Calculated properties

| Formula | Space group | Case | Theory | Volume per atom [A^3/atom] |
|---|---|---|---|---|
| Ti₃Pd₅ | No. 123 | +0.8% biaxial strain in the (110) plane | r²SCAN | 15.5 |